First-principles data

triclinic ZnMnSiO5 (P-1)
functional: PBEsol+U
remark: not the ground state
max. atomic spin moment m_s: 3.108 μ_B